Calculated properties

| Crystal | Symmetry | Method | Remark | Excess enthalpy over a mechanical mixture of Fm$\bar{3}$m CdF$_2$ and Fm$\bar{3}$m BaF$_2$ [meV per atom] |
|---|---|---|---|---|
| cubic Ba$_3$CdF$_8$ | Pm$\bar{3}$m, #221 | LDA | doubtful: the cell and its end members may not have kept one structure | 54.35 |